We ran r2SCAN meta-GGA on a (211) slab of Hf$_{4}$NiAs (I422) (NSP calculation) and found that its E$_{surf}$ is 1.91 J m-2.

We ran r2SCAN meta-GGA on the (110) surface of SnS2O6F2 (P21/c) and found that its E$_{surf}$ is 0.16 J m-2.

When a (40$\bar{4}$1) slab of V$_{6}$Mo (R$\bar{3}$) is calculated with r2SCAN meta-GGA, the E$_{surf}$ is 2.93 J m-2.

We ran r2SCAN meta-GGA on the (010) surface of Sc8As4Se3 (C2/m) and found that its E$_{surf}$ is 0.67 J m-2.

When a (215) slab of TaMo$_{4}$ (I4/mmm) is calculated with r2SCAN meta-GGA, the E$_{surf}$ is 3.21 J m-2.

When a (111) slab of D03 FeCo$_{3}$ is calculated with r2SCAN meta-GGA, the E$_{surf}$ is 2.63 J m-2.

We ran r2SCAN meta-GGA on the (100) surface of CdGa5O8 (F-43m) (remark: perhaps lowered by a distortion) and found that its E$_{surf}$ is 0.47 J m-2.

When a (130) slab of La$_{3}$ZnSi$_{3}$ (Cmcm) is calculated with r2SCAN meta-GGA, the E$_{surf}$ is 0.93 J m-2.